Calculated properties

r2SCAN+U shifted to the HSE06 gap predicts that CoF₆Rh (C2) has a photon energy at which the direct absorption coefficient reaches 10 μm⁻¹ of 1.25 eV and an ideal PCE at 0.5 μm absorber thickness (direct transitions only) of 21.1 %.